{"compound": "h-BN", "space_group": "P63/mmc", "system": "C on B's site next to Si on B's site, at the measured lattice, charge 0, atom: Si with 3 N at 1.75 to 1.82 Å, part of the defect", "method": "r2SCAN ΔSCF", "remark": "such values missed their lab check; the frozen core may make Si's shifts 10 to 20% too large", "initial-state contribution to the Si 2p core-level shift relative to substitutional Si on the B site in charge state +1 [eV]": -3.06}
{"compound": "HfO2/SiO2/Si(001)", "system": "Si atom (bonded to 1 H at 1.49 Å, 2 O at 1.63 Å and 1 Si at 2.44 Å; bonded to the added H; 0.5 Å into the amorphous SiO2 from the Si/SiO2 interface at the channel's upper face) at interstitial H (charge 0; spin moment 1 μB; 1.4 Å into the amorphous SiO2 from the Si/SiO2 interface at the channel's upper face) in a stack", "method": "PBEsol ΔSCF on HSE06 geometries", "remark": "atoms' shifts narrowly missed their lab check; one small model of the interface; the frozen core made Si's shifts 12% too large in test molecules; includes this model's interface dipole", "initial-state component of the Si 2p binding-energy shift, referenced to the average peak position inside the pristine silicon [eV]": 1.04, "final-state contribution to the Si 2p core-level shift relative to the mean line inside defect-free Si [eV]": 0.84}